r2SCAN predicts that a Ga atom (bonded to 4 O; 3.80 Å from the defect) at an O vacancy (charge 0; the missing O was bonded to 1 Ga and 3 Zn; nearest metals Ga at 1.5 Å, Zn at 1.6 Å, Zn at 2.7 Å, Zn at 2.8 Å and Zn at 3.1 Å) in amorphous oxide of Ga and Zn in the atomic ratio 1:5 (remark: not checked against measurements; a learned potential made the glass; with the core hole its sign may differ) has a Ga 1s XPS binding energy shift (initial-state approximation) referenced to the mean of all Ga sites in the defect-free film of 0.45 eV and a Ga 1s binding energy shift without final-state effects, relative to the same atom in the absence of the defect of -0.01 eV.
rev-vdW-DF2 gives an ordered monolayer of the thiol C11H24S (R-SH → RS* + H*, R = undecyl, H* on a surface anion) on bare AlN(10-10) (3.24 molecules per nm², 1 per cell) (remark: this kind of calculation missed its lab check; such tilts were far too large) an angle between the chain axis and the surface normal of 52 °.
rev-vdW-DF2 gives Sc in place of one Mo atom in the top plane of the Mo(100) surface (remark: this method missed its lab check on pure metals; run without spin, though it may be magnetic) an energy to replace one molybdenum atom with scandium using the elemental solids as reservoirs of -1.78 eV and an energy of the impurity at this site relative to the same kind of site 4.6 Å deep (negative means more stable here) of -2.11 eV.
r2SCAN with a full core hole predicts that an O atom (of a hydroxyl; neighbours In at 2.15 Å (which has 6 O), In at 2.16 Å (5 O); H at 1.005 Å; 1.01 Å from the defect) at interstitial H (charge +1; as a hydroxyl; nearest metals Zn at 2.2 Å, In at 2.5 Å, In at 2.7 Å, Zn at 2.8 Å and Zn at 2.9 Å) in amorphous oxide of In and Zn in the atomic ratio 1:2 (convolved with a 1 eV broadening function, energies calibrated on the observed peak of ZnO) (remark: such values missed their lab check; a learned potential made the glass) has an O K-edge absorption onset at a cross section of 0.25 Mb of 532.80 eV, a center of mass of the O K-edge XAS spectrum between 528 and 548 eV of 539.39 eV, an oxygen K-edge absorption peak energy (1st of 3 peaks) of 535.9 eV, an energy of the 2nd of 3 peaks in the O K-edge XANES of 539.1 eV and an energy of the 3rd of 3 peaks in the O K-edge XAS spectrum of 546.9 eV.